Within r²SCAN+rVV10, the Re(0001)/Ni₂Si(100) interface is found to have a work of interfacial separation per unit area of 4.37 J/m2, an adhesion energy Wad (capped at twice the metal's surface energy) of 4.37 J/m2, a Young–Dupré contact angle of 69 degrees and a film–substrate separation of 1.79 angstrom. hexagonal Ti₃Al(0001) on a trigonal Ag₂BaS₂(0001) substrate was studied in r²SCAN+rVV10 (remark: this method failed a lab check: work of separation), where its interface separation energy equals 2.07 J/m2. Within r²SCAN+rVV10 with HSE06 band edges, the Cu₃Au(111)/quartz-structured SiO₂(0001) interface is found to have a Schottky barrier to the conduction band of 2.68 eV. Within DFT-HSE06, the copper interstitial at the interface between In₀.₅Al₀.₅As and the InP(001) substrate (1.43×10¹⁴/cm²) is found to have an E(interstitial in InP bulk) − E(main interface site) of 0.01 eV, an E_rel of the interface interstitial vs. the main interface site of -0.04 eV and an E(interstitial in In₀.₅Al₀.₅As bulk) − E(main interface site) of -0.03 eV. AuGa₂/3C-SiC(100) was studied in r²SCAN with HSE06 band edges (remark: this method failed its lab check), where its Schottky barrier to the conduction band equals 0.56 eV and its Schottky barrier to the valence band equals 1.67 eV. Within r²SCAN+rVV10 with HSE06 band edges, P63/mmc BaAgSb(10-10) on P21/c La2SiO5(010) is found to have a ΔEv (BaAgSb relative to La₂SiO₅) of 3.82 eV and a ΔEc (BaAgSb relative to La₂SiO₅) of -2.07 eV. the Ag(001)/Mo-terminated Mo₂B(001) interface was studied in r²SCAN+rVV10, where its work of interfacial separation per unit area equals 2.94 J/m2, its adhesion energy Wad (capped at twice the metal's surface energy) equals 2.59 J/m2, its Young–Dupré contact angle equals 0 degrees and its film–substrate separation equals 2.23 angstrom. Within DFT-HSE06, the Ge/Si(111) heterojunction with Na incorporated interstitially at the interface (1.95×10¹⁴/cm²) is found to have a ΔE_seg (bulk Si → interface) of -0.20 eV, a ΔE_seg (bulk Ge → interface) of -0.06 eV and a partitioning energy (bulk Ge minus bulk Si) of -0.14 eV. Within r²SCAN+rVV10 with HSE06 band edges, tetragonal BaWO₄(001) on top of cubic InP(100) is found to have a ΔEv (BaWO₄ relative to InP) of -3.78 eV and a ΔEc (BaWO₄ relative to InP) of 1.05 eV. R32 Ni3S2(10-11) on P-3m1 PtTe2(0001) was studied in r²SCAN+rVV10, where its interface separation energy equals 0.75 J/m2, its shortest nearest-neighbor distance across the interface equals 2.48 angstrom and its contact potential difference equals 0.16 eV. Within r²SCAN with HSE06 band edges, Ta5B6 on diamond(111) (remark: this method failed its lab check) is found to have a Schottky barrier to the conduction band of 4.10 eV and a Schottky barrier to the valence band of 1.19 eV. Within r²SCAN with HSE06 band edges, a CoIr gate on a-HfO₂ (remark: a learned potential made the glass; doubtful) is found to have a Schottky barrier to the valence band of 3.274 eV.